DFT results

Crystal, Case, Theory, Remark, Result
pristine (111) facet of Pt, "ordered monolayer of the phosphonic acid C6H7O3P (R-PO(OH)2 → RPO3* + H2, R = phenyl), surface density 3.75 molecules per nm², 1 in each cell", BEEF-vdW on rev-vdW-DF2 geometries, not checked against measurements, "reaction energy per molecule (from the uncoated surface and the gas, negative if favourable) 0.38 eV; work function of the uncoated surface 5.92 eV"
Ge(111) surface with each topmost Ge atom bonded to one H atom, "etch step (*Ge)3Ge(OH) + H2O(g) + NH3(g) → (*Ge)2Ge(OH)2 + *GeH + NH3(g) (H2O breaking the Ge-Ge back bond, with NH3 as the proton's relay), cell area 1.25 nm²", HSE06-D3(BJ)//r2SCAN+rVV10, "its k-points omit Γ, so the gap may be too wide", "lowest unoccupied level of the slab (after the step, with any gaseous product gone, relative to vacuum) -3.16 eV"